First-principles data

| Crystal | Symmetry | Case | Method | Result |
|---|---|---|---|---|
| Al1 N3 Sc2 | P2$_1$/m, no. 11 | - | PBEsol | incompressibility 222 GPa |
| NbRhPt3 | Cmcm | (001) surface, 7.7 Å film | HSE06 | electronic density of states near the Fermi level (within about 0.2 eV) 0.523 states/eV per atom |